Calculations on the gas-phase dissociation InCl2(hfac)⁻ → InCl2 + hfac⁻ (hfac: hexafluoroacetylacetonato) with ωB97M-V//ωB97X-D3(BJ) (remark: not checked against measurements) yield a dissociation energy at 0 K of 2.39 eV.
Calculations on the entrance-channel complex of the gas-phase BHCl2 + AlH3 → BH2Cl + AlH2Cl exchange reaction (singlet state) with ωB97X-D3(BJ) yield a B-Cl distance (bond that the reaction breaks) of 1.79 Å, a B-Cl Mayer bond order (bond that the reaction breaks) of 1.24, a Al-H distance (bond that the reaction breaks) of 1.75 Å, a Al-H Mayer bond order (bond that the reaction breaks) of 0.42, a B-H distance (bond that the reaction forms) of 1.30 Å and a B-H Mayer bond order (bond that the reaction forms) of 0.52.
With r2SCAN on HSE06 geometries, we obtain for the (F_O + F_i) complex in m-ZrO2 (charge -1, spin 1/2, on the O site with 3 Zr at a mean 2.09 Å, about C1 symmetry, nucleus: Zr with 6 O at 2.13 to 2.30 Å and 2 F at 2.31 to 2.52 Å, with the most spin) a net spin on the atom (in its Voronoi cell) of 0.444 electrons.
Calculations on Cd_Ga in beta-Ga2O3 [#12] (charge +1, spin 1, on the Ga site with 6 O at a mean 2.00 Å, about Cs symmetry, nucleus: Ga with 4 O at 1.82 to 1.89 Å, 3.33 Å from the atom with the most spin) with r2SCAN on HSE06 geometries (remark: the isotropic part lacks core polarization; in a test radical the isotropic part was over 25% off the all-electron value) yield an isotropic ⁶⁹Ga hyperfine coupling a of -16.5 MHz and an axial ⁶⁹Ga hyperfine coupling b (A∥ = a + 2b) of 0.41 MHz.
With TASK on r2SCAN geometries, we obtain for Te-substituted BAs (F-43m, As-site dopant fraction 3.12%, dopant concentration 1.1×10²¹ cm⁻³) (periodic charge-neutral doping, pristine r2SCAN lattice constants, SOC not included) (remark: not checked against measurements) a Fermi level above the conduction band edge of 0.306 eV.
With PBEsol ΔSCF on r2SCAN+rVV10 geometries, we obtain for an N atom (bonded to 3 C and Al) of intact adsorbed AlH3(NMe3) on bare (0001)-oriented ruthenium surface (θ = 0.99 nm⁻²) (remark: not checked against measurements; the hole is probably overscreened in this small cell) a core-level N 1s binding-energy shift (relative to N bonded to 3 C and Al in gaseous AlH3(NMe3), after adding the adsorbate-free surface's work function) of 0.69 eV.
Calculations on gaseous SiH2Ph (name: dihydrido(phenyl)silicon) with binary-encounter-Bethe (BEB) theory on G0W0 levels//ωB97X-D3(BJ) (remark: not checked against measurements) yield a total electron-impact ionization cross section at 50 eV of 17.8 Å², a total electron-impact ionization cross section at 70 eV of 18.4 Å², a total electron-impact ionization cross section at 100 eV of 17.6 Å², a total electron-impact ionization cross section at 200 eV of 13.5 Å², a total electron-impact ionization cross section at 500 eV of 7.76 Å² and a total electron-impact ionization cross section at 1000 eV of 4.66 Å².
With G0W0@ωB97X-D3(BJ)//ωB97X-D3(BJ), we obtain for gaseous ZnMe(NSi2H6) (name: (disilylamido)(methyl)zinc) a binding energy of occupied level 1 (counted from the highest, with levels of like energy grouped) of 9.6 eV.
Calculations on Ge:Cd (Fd-3m, [Cd] = 3.4×10²⁰ cm⁻³, 0.781% of Ge sites) (periodic neutral impurities, r2SCAN lattice of the undoped host, spin-orbit coupling neglected, conduction band minimum taken at the L point) with LAK on r2SCAN geometries (remark: not checked against measurements; its carriers are neither clearly free nor bound) yield a shift on doping of the lowest level into which the conduction band edge splits of 0.023 eV, a spectral weight of the lowest level into which the conduction band edge splits of 84 %, a shift on doping of the second-lowest level into which the conduction band edge splits of 0.119 eV and a spectral weight of the second-lowest level into which the conduction band edge splits of 12 %.
Calculations on interstitial N in MoP [P-6m2] (under 1 bar each of NH3 and H2, if no compound forms) with r2SCAN+rVV10 on rescaled r2SCAN geometries (remark: not checked against measurements) yield a log10 of the solubility in N atoms per host atom (100 °C) of -41.4, a log10 of the solubility in N atoms per host atom (400 °C) of -22.5 and a log10 of the solubility in N atoms per host atom (800 °C) of -13.6.
With LC-ωPBE-D3(BJ)/SMD//B3LYP-D4, we obtain for Si-N bond scission by aqueous NH3 in Si(NHSiH3)3-NH2 (a model cluster for Si3N4) (explicit solvation by 3 further H2O, 1 mol dm⁻³ etchant, by an associative mechanism) (remark: this method missed its lab check; ωB97M-V's Si-N barriers are far below those from measured etch rates) a Gibbs energy barrier at 25 °C (largest rise from the reactants or any minimum reached first) of 68.4 kJ/mol and a log10 of the Eyring rate per bond in s⁻¹ (25 °C, 1 mol/L of etchant) of 0.8.
Calculations on Si diffusion into the stepped Mo(321) surface (1.8 Si atoms/nm², from the most stable surface site to the most stable site 2.15–4.3 Å below the surface) with BEEF-vdW on rescaled rev-vdW-DF2 geometries (remark: not checked against measurements; a whole plane shifted sideways, so it may depend on the slab's size; a lower route may have been missed; the saddle leads to a state with a displaced host atom) yield an overall barrier (without zero-point energy) of 6.60 eV.
Calculations on the reaction Al* + 3 F* + 2 CF3COOH(g) → Al vacancy + AlF(CF3COO)2(g) + 2 HF(g) at a top Al atom (originally bonded to 3 O and 3 F) on fluorinated α-Al2O3(0001), θ(F) = 15.3 nm⁻² (1.37 nm² supercell) with ωB97M-V//r2SCAN+rVV10 (remark: r2SCAN+rVV10 missed its lab check on which materials etch) yield an overall reaction energy per atom removed of 4.61 eV.
With DFT-r2SCAN, we obtain for Sb on Ga's site in zinc-blende GaP [F-43m] (in its lowest form at each charge) (remark: not checked against measurements) an isotropic principal value of the elastic dipole (positive if it expands the crystal) (charge +1, Fermi level at the valence band top) of 8.8 eV.
Calculations on Cl on O's site in amorphous InGaZnO4 of low density (5.53 g/cm³) (mean over sites) with DD-PBE0 (remark: a learned potential made the glass; not checked against measurements; the sites that gave a value needn't be typical; some of the neutral vacancies are shallow in r2SCAN, and may ionise in a larger cell) yield a Fermi level, counted upwards from the conduction band minimum, at which the ion takes two electrons and parts into a neutral O vacancy and a distant ion (charge +1) of -0.15 eV.
Calculations on a surface Ti atom (bonded to 8 Si, and to F of the adsorbate; level with the adsorbate-free surface's top heavy atom) beside intact adsorbed octafluorocyclobutane on TiSi2(001) (Strukturbericht C54, clean surface) (θ = 0.64 nm⁻²) with r2SCAN on r2SCAN+rVV10 geometries (remark: the thin slab distorts; the surface is metastable, as it has a lower form; at best metastable, as a reacted form is lower) yield a Bader charge of Ti (ground state) of 1.25 e and a Bader charge of Ti (with the core hole, counting its charge) of 0.85 e.
With DFT-HSE06, we obtain for an O vacancy with 2 F atoms added near the interface between Al2O3 and Si(001) (d = 0.2 Å from interface 1 (upper Si(001)/a-Al2O3 interface) into amorphous Al2O3) (remark: one site in one model; not checked against measurements) a binding energy (positive if bound) relative to 2 separate atoms of interstitial F 7.1 Å into the amorphous Al2O3 (Fermi level at the VBM of Si) of 1.64 eV, a binding energy (positive if bound) relative to 2 separate atoms of interstitial F 7.1 Å into the amorphous Al2O3 (Fermi level at mid-gap of Si) of 0.51 eV and a binding energy (positive if bound) relative to 2 separate atoms of interstitial F 7.1 Å into the amorphous Al2O3 (Fermi level at the CBM of Si) of -0.61 eV.
With DFT-r2SCAN, we obtain for an O atom (bonded to 3 Ga; 2.57 Å from the defect) at interstitial H (charge -1; as H on metal; nearest metals Ga at 1.6 Å, Ga at 1.8 Å, Zn at 2.8 Å, Ga at 3.1 Å and In at 3.2 Å) in amorphous 1:4:1 indium-gallium-zinc oxide (remark: such values missed their lab check; a learned potential made the glass; usually not the lowest form at this charge) a quadrupole coupling C_Q of ¹⁷O of 6.12 MHz and a field-gradient asymmetry η of 0.02.
With DFT-PBEsol, we obtain for perovskite BaTiO3:K with 2 K on Ba sites and 1 O vacancy in a 8-formula-unit supercell (lowest in energy of the arrangements tried, relaxed to σij = 0, Cm space group) (remark: not checked against measurements) a lowest zone-center optical phonon (39-atom cell, no LO-TO splitting) of 94 cm-1 and a highest zone-center optical phonon (39-atom cell, no LO-TO splitting) of 850 cm-1.
With DFT-PBEsol, we obtain for the band of the torsion of OH bonded to Hf (the higher in wavenumber of 2 such; one mode per cell) at the reacting site before the step O-HfCl(OH)2* + H2O → O-Hf(OH)3* + HCl (earlier: HfCl4 binds at O-H and loses Cl as HCl, then H2O replaces the grafted group's Cl with OH, releasing HCl (twice)) on α-cristobalite SiO2(101) slab bearing 4.9 single silanols (≡Si-OH) per square nanometer of surface (1.6 nm² surface cell) (remark: such values missed their lab check in r2SCAN+rVV10; less sure, as it couples to atoms that were held) a harmonic wavenumber of 436 cm-1.
Calculations on 2H-WS2 (P63/mmc) with Zr on 4.17% of the W sites (7.7×10²⁰ cm⁻³) (bulk layered crystal, periodic array of neutral dopants, at the undoped r2SCAN+rVV10 lattice, no spin-orbit coupling) with TASK on r2SCAN+rVV10 geometries (remark: not checked against measurements; its carriers just fill a band of the ordered array, and might be free in a random alloy) yield a shift of the valence band edge on doping (aligned at the host's cores) of 0.156 eV, a spectral weight kept by the valence band edge of 87 %, a share of the valence band edge on Zr of 3.6 %, a shift of the conduction band edge on doping (aligned at the host's cores) of 0.040 eV, a spectral weight kept by the conduction band edge of 94 % and a share of the conduction band edge on Zr of 0.4 %.
With RPBE//rev-vdW-DF2, we obtain for the CH3CH(CH2)CH3 detachment step on Al–Ir-terminated IrAl(110) (AlCp(CH3CH(CH2)CH3)2* → AlCp(CH3CH(CH2)CH3)* + CH3CH(CH2)CH3*) (remark: an adsorbate's ring lies on the surface, and has nearly left its metal) an activation barrier from the adsorbed reactant of 0.32 eV.
Calculations on the Ru/o-Hf0.5Zr0.5O2/Ru stack in short circuit ((111)-oriented Pca2_1 film, (0001)-oriented metal) (6 cation planes thick, ordered alloy, hcp Ru strained to fit the film, abrupt single-domain model, polarization counted from cubic fluorite, with Al in place of the metal of the electrode's first plane at its top interface, at the top electrode) with TASK on r2SCAN+rVV10 geometries (remark: the same calculation in r2SCAN+rVV10 missed its lab check; includes any change in the interface's bonding) yield a change in the electron barrier on polarization switching (pointing away from the electrode minus toward it) of -0.22 eV.
Calculations on N_O near the a-HfO2/a-InGaZn4O7 interface (a-HfO2 side, 0.7 Å from interface 2, site with 3 Hf nearest neighbors) with DFT-HSE06 (remark: one site in one model; its depth differs with its charge) yield a net spin moment (charge state +3) of 2 μB, a length of the N atom's shortest bond, to O (charge state +3) of 1.215 Å, an intrinsic atomic orbital (IAO) charge of the N atom (charge state +3) of -0.18 e and a largest Hirshfeld spin of one atom, on N (charge state +3) of 0.92 μB.